Computed values

Formula & Symmetry & Case & Theory & Remark & Result & experimental value \\
\hline
NiCu2Au & P2/m & Li substitutional on Au (Li_Au), 25% Li-doped & PBE+SOC & - & density of states within about 0.4 eV of the Fermi energy 0.587 states/eV per atom & - \\
NbMoN2 & P6_3/mmc & neutral H at an interstitial site (H_i), 32-atom supercell, elemental reference states & PBE & - & E_form 1.6 eV & - \\
(100)-oriented hafnium oxide surface & Pca2_1 & slab thickness = 10.6 Å & HSE06@PBE & - & calculated bandgap 5.9 eV & bulk HfO2 (monoclinic, P21/c): band gap 5.7 eV \\
Ag3Sn & - & (100) slab, approx. thickness 7 Å, Pd instead of the outermost Ag & LDA & doubtful & density of states within about 0.2 eV of the Fermi energy 0.367 states/eV per atom & - \\
Al2InN3 & Cmc2_1 & - & PBE & - & shear modulus (VRH average) 94.97 GPa; VRH-averaged elastic modulus E 239.8 GPa; E_mix (ref. InN and AlN, both P63mc) 11.57 meV atom⁻¹; Poisson's ratio (Hill) 0.262; Vickers hardness (empirical model) 14.34 GPa; longitudinal acoustic velocity (polycrystalline average) 7.840 km s⁻¹ & - \\
Pd4Te5S3 & R3 & - & PBE & doubtful: the cell and its end members may not have kept one structure & E_mix (ref. PdTe2 and PdS2, both Pa-3) 46.01 meV atom⁻¹ & - \\
Y2ScAlN4 & I4/mmm & - & PBEsol & doubtful & effective mass of electrons 0.22 m_0 & - \\
ruthenium & - & (0001) slab, approx. thickness 13 Å, Pd instead of the outermost Ru & LDA & - & density of states within about 0.2 eV of the Fermi energy 1.039 states/eV per atom & - \\
BaPd2SbBi & Pmm2 & - & PBEsol & - & calculated bandgap 0.0 eV & - \\
YTaW4 & F-43m & - & MACE-MPA-0 (machine-learned potential) & - & shear modulus (VRH average) 71.49 GPa; VRH-averaged elastic modulus E 193.7 GPa; C11 303.5 GPa; C12 181.8 GPa; C44 79.63 GPa; Poisson's ratio (Hill) 0.355 & - \\
GeSi2 & P3m1 & - & HSE06@PBE & - & calculated minimum direct band gap 1.856 eV & - \\
Sn3SiO8 & Immm & neutral O vacancy defect (Vac_O) (next to 1 Si), 36-atom supercell, elemental reference states & MACE-MPA-0 (machine-learned potential) & - & E_form 3.9 eV & - \\
RbMg2AsSe & I-4m2 & neutral Rb interstitial, under -1% of biaxial strain in the (001) plane (on the ordered crystal's own axes), 25-atom cell, from the pure elements & PBE & doubtful: it includes the strain energy of another functional's geometry & E_form -0.2 eV & - \\
Li3AlGa2S6 & C2 & - & PBE+D3(BJ) & - & effective mass of electrons 0.23 m_0 & - \\
WMoTeSSe2 & Pm & - & PET-OMAD-S+D3(BJ) (machine-learned potential) & - & shear modulus (VRH average) 48.70 GPa; VRH-averaged elastic modulus E 119.5 GPa; Γ-point frequency of the computational cell's topmost phonon branch 404.7 cm⁻¹; E_mix (ref. WMoS2Se2 and WMoTe2Se2, both Pm) 5.975 meV atom⁻¹; Poisson's ratio (Hill) 0.227 & - \\
InGaS2 & P-3m1 & free-standing 2D crystal, thickness 1 layer & PBE+D3 & doubtful & valence band maximum below the vacuum level 6.6 eV & - \\